Computed values

At the r2SCAN level, RbKAu2C4 (space group P-4m2) shows an atomic volume of 25.7 Å³/atom.
According to r2SCAN+SOC, Nb3Mo2Rh (space group #123) has an atomic volume of 16.5 Å³/atom.
At the r2SCAN+D3(BJ) level, Y6P3TeSe2 (space group C2/m) shows an atomic volume of 23.9 Å³/atom.
According to PBEsol, CuAu-ordered Ga0.5Al0.5N (space group #115) (at 5 GPa) has an atomic volume of 10.7 Å³/atom.